compound, space group, case, theory, result
SnPb4S3Se2, "I4/mmm, no. 139", uniaxial [110] strain of -2%, HSE06 hybrid DFT, mean lateral strain ε_lat 0.198 %
Sn7S2Se2Te3, "R-3m, no. 166", -, DFT (PBEsol), atomic volume 27.4 A^3/atom
Zn3Mg4O7, "R-3m, no. 166", at p = 4 GPa, DFT-LDA, CBM effective mass 0.32 m₀
AlIn3Sb3P, "P3m1, no. 156", -, PET-OMAD-S (machine-learned potential), atomic volume 30.7 A^3/atom
Sr4CdS5, I4/m, on the lattice of Sr4PbS5, DFT (PBEsol), calculated VBM–CBM gap 1.96 eV
InNiF3, Pm-3m, -, r2SCAN meta-GGA, CBM effective mass 1.16 m₀
PbGeSO6, "P312, no. 149", -, MACE-MPA-0 (machine-learned potential), E_form -1.31 eV per atom
AgSnGe2Te4, P2/m, -, r2SCAN meta-GGA, minimum distance from Te to its nearest neighbors 2.944 Å; longest Te bond length in the first coordination shell 3.072 Å
Fe7Ni, Pmmm, -, HSE06 hybrid DFT, atomic volume 12.2 A^3/atom
Kr, "P6_3/mmc, no. 194", -, r2SCAN+rVV10, atomic volume 43.2 A^3/atom
YGeTaO6, "P-31c, no. 163", using the YTiTaO6 cell parameters, r2SCAN meta-GGA, Hill-averaged shear modulus GH 76.74 GPa; polycrystalline Young's modulus (Hill) 197.4 GPa; c11 307.6 GPa; c12 131.9 GPa; c13 94.55 GPa
Ba6Se4S, "C2/m, no. 12", +2% biaxial (100) strain at constant perpendicular cell length, PET-OMat-S (machine-learned potential), strain energy per atom 6.493 meV atom⁻¹; ⟨σ∥⟩ (tension positive) 1.258 GPa